Q: What does r2SCAN give for a (11-20)-oriented Ca2Ni12P7 surface (P-6) (P (out of NiP) termination above 2 Ni)?
A: The electron work function is 4.91 eV.

Task: estimate the r2SCAN with HSE06 band edges result for Si_Sb in Li3O4Sb (P2/c).
Answer: zero-phonon line for electron capture in charge state 0 3.45 eV, lattice relaxation energy for electron capture by the 0 charge state 1.64 eV, ⟨ħω⟩ (e⁻ capture, initial q = 0) 71 meV, lower bound on the electron–phonon coupling strength (Huang–Rhys S) for electron capture at defect charge 0 23.1, classical nonradiative multiphonon (NMP) barrier for electron capture in charge state 0 0.50 eV and photoluminescence peak energy for radiative recombination of a conduction-band electron with the defect in charge state 0 1.81 eV

Task: estimate the r2SCAN with HSE06 band edges result for N on O's site in SrSnSi3O9 (P-6c2) (site 6k at 0.42 0.29 0.25) (remark: further charges may be stable).
Answer: zero-phonon line for electron capture in charge state 0 2.95 eV, lattice relaxation energy for electron capture by the 0 charge state 1.41 eV, ⟨ħω⟩ (e⁻ capture, initial q = 0) 84 meV, classical nonradiative multiphonon (NMP) barrier for electron capture in charge state 0 0.42 eV, photoluminescence peak energy for radiative recombination of a conduction-band electron with the defect in charge state 0 1.54 eV and full width at half maximum of the emission band at 300 K for electron capture at charge 0 0.84 eV

Q: What does DD-RSH-CAM give for F on S's site in 2H-MoS2 (P63/mmc)?
A: The (1+/0) donor level above the valence band is 0.50 eV, the (1+/0) donor level below the conduction band is 0.97 eV, the (0/1−) acceptor level above the valence band is 1.39 eV and the (0/1−) acceptor level below the conduction band is 0.08 eV.

Task: estimate the r2SCAN result for the (10-10) surface of hexagonal La2O3 (P-3m1) (ending in half a plane of O over LaO).
Answer: empty surface state depth below EC 0.66 eV and direction-averaged surface stress (tensile positive) -0.5 N/m

Task: estimate the r2SCAN+rVV10 with HSE06 band edges result for V_C in C14H8Cu2N6O (C2/c) (8f position, fractional coordinates 0.05, 0.29, 0.44, with the compound's decomposition products as reservoirs) (remark: further charges may be stable).
Answer: E_form at the VBM (q = 0) 2.44 eV, E_form at the VBM (q = -1) 2.96 eV and E_form at the VBM (q = -2) 5.73 eV

Task: estimate the r2SCAN result for V_O^{0} in Ga2O4Sr (P21/c) (Wyckoff 4e, x = 0.45, y = 0.14, z = 0.47, oxygen-rich growth conditions).
Answer: unrelaxed defect formation energy 4.81 eV and change in net magnetisation 0.0 μB

Task: estimate the r2SCAN with HSE06 band edges result for Cl_S in Ho3S6Tb (P21/m) (Wyckoff 2e, fractional coordinates (0.81, 0.25, 0.25), defect formation energy minimized over allowed chemical potentials).
Answer: E_form at the VBM (q = +1) -1.63 eV and E_form at the VBM (q = 0) 0.23 eV

Q: What does r2SCAN give for a (101)-oriented GeTiY surface (P4/nmm) (Y termination above Y)?
A: The electron work function is 3.14 eV.

Q: What does HSE06 give for F on O's site next to a vacancy of O in ZrSiO4 (I41/amd)?
A: The pairing energy for F_O^{1+} + V_O^{2+} ⇌ (F_O–V_O)^{3+} (energy cost of separating the pair) is 0.32 eV and the pairing energy for F_O^{1+} + V_O^{0} ⇌ (F_O–V_O)^{1+} (energy cost of separating the pair) is 0.43 eV.

Q: What does HSE06 give for a random solid solution of LuGdO3 (Ia-3)?
A: The theoretical electronic band gap is 5.18 eV.

Task: estimate the r2SCAN result for the (010) surface of RbLiF2 (C2/c) (ending in 2 Li over F).
Answer: shift of the outer Li atoms toward the vacuum, relative to the slab midplane -0.20 angstrom